DFT (r2SCAN) run on Ca-doped tetragonal (P42/nmc) HfO2 with Ca on 3.12% of cation sites and compensating vacancies on 1.56% of O sites, clamped to the polar phase's (111) plane at +1% biaxial strain, in its own lowest orientation, one quasi-random Hf31CaO63 cell (remark: the same calculation in r2SCAN+rVV10 missed its lab check; the tetragonal cell is distorted, and is tetragonal only on average) finished: film energy relative to the polar orthorhombic phase (Pca2_1) film = 44.9 meV per formula unit
HSE06 on r²SCAN+rVV10 geometries run on calcium-doped Hf0.5Zr0.5O2 in the polar Pca2_1 phase, Ca on 3.12% of cation sites with compensating V_O on 1.56% of O sites, clamped to the polar phase's (111) plane at +3% biaxial strain, in its own lowest orientation, one quasi-random Zr16Hf15CaO63 cell (remark: not checked against measurements) finished: film energy relative to the polar orthorhombic phase (Pca2_1) film = 0.0 meV per formula unit